Simulation summary

NH2/NH-terminated β-Si3N4(0001) (6.0 NH2 nm⁻², 6.0 NH nm⁻²), reaction N-H* + SiMe2(NMe2)2 → N-SiMe2(NMe2)* + HNMe2 (first ligand exchange), 1.50 nm² slab cell
functional: rev-vdW-DF2//r2SCAN+rVV10
remark: not checked against measurements
pre-reaction adsorption energy, negative when bound: -0.53 eV
overall reaction energy, from separated reactants to separated products: -0.30 eV
energy change from the separated reactants to the separated products, at the energetically preferred site found: -0.37 eV
reaction energy to the adsorbed product state, referenced to the separated reactants, before desorption: -0.60 eV
energy required to desorb the gaseous product: 0.30 eV

α-cristobalite SiO2(101) with 4.9 single silanols per nm², reaction O-SiMe2(NMe2)* + iPrOH → O-SiMe2(OiPr)* + HNMe2 (co-reactant's ligand exchange; following O-H* + SiMe2(NMe2)2 → O-SiMe2(NMe2)* + HNMe2; the grafted Si is bonded to one O of the surface), 1.63 nm² cell
functional: rev-vdW-DF2//r2SCAN+rVV10
remark: not checked against measurements
pre-reaction adsorption energy, negative when bound: -0.87 eV
overall reaction energy, from separated reactants to separated products: -0.36 eV
energy change from the separated reactants to the separated products, at the energetically preferred site found: -0.39 eV
reaction energy to the adsorbed product state, referenced to the separated reactants, before desorption: -0.71 eV
energy required to desorb the gaseous product: 0.34 eV

otherwise Cl-covered Si(001)-2×1, reaction SiH4(g) → SiH3* + H* (dissociative adsorption) at the two atoms of one dimer (bare Si and bare Si), 2.36 nm² cell
functional: HSE06-D3(BJ)//r2SCAN+rVV10 with a ωB97M-V cluster correction
remark: not checked against measurements
pre-reaction adsorption energy, negative when bound: -0.62 eV
energy of the product relative to the separated reactants: -2.43 eV

AlN(10-10) (clean surface), etch step Br2(g) → Br (on 1 Al and 1 N) + Br (on 1 Al) (Br2 breaking its Br-Br bond), periodic slab with a lateral area of 0.93 nm²
functional: RPBE//r2SCAN+rVV10
remark: not checked against measurements
initial-state adsorption energy E_ad (negative for binding): -0.94 eV
E(product) − E(separated reactants): -1.70 eV

Cl-covered Ge(001)-2×1, reaction SiCl2(g) + Cl* → SiCl3* (insertion in a surface bond) at a surface Ge atom, 2.56 nm² cell
functional: r2SCAN+rVV10
remark: not checked against measurements
pre-reaction adsorption energy, negative when bound: -0.29 eV
energy of the product relative to the separated reactants: -2.24 eV

HfF4(100) with one added HfF4 unit, ligand transfer F* + AlCl(CH3)2 → Cl* + AlF(CH3)2, which hands Cl to the added Hf atom (originally bonded to 6 F), 1.52 nm² cell
functional: RPBE//r2SCAN+rVV10
remark: not checked against measurements
binding energy of the reactant on the surface before reaction (negative if bound): -0.74 eV
net reaction energy including product desorption, relative to the separated reactants: 0.14 eV
reaction energy to the adsorbed products, referenced to the separated reactants, excluding desorption: -0.74 eV
E_des(product): 0.88 eV

bare W(110), reaction H2O → OH* + H* (dissociative adsorption), 1.13 nm² cell
functional: rev-vdW-DF2//r2SCAN+rVV10
remark: not checked against measurements
pre-reaction adsorption energy, negative when bound: -0.72 eV
energy of the product relative to the separated reactants: -1.87 eV
reaction energy at the most stable site found, from separated reactants to product: -2.01 eV

fluorinated monoclinic ZrO2(-111), with 18.0 F per nm², ligand transfer F* + Si(CH3)4 → CH3* + SiF(CH3)3, which hands CH3 to a top Zr atom (originally bonded to 5 F and 3 O), 1.33 nm² cell
functional: rev-vdW-DF2//r2SCAN+rVV10
remark: not checked against measurements; the starting site has a lower form; the surface is metastable, as it has a lower form
binding energy of the reactant on the surface before reaction (negative if bound): -0.32 eV
energy of the separated products relative to the separated reactants, in the most stable surface configuration found: 0.71 eV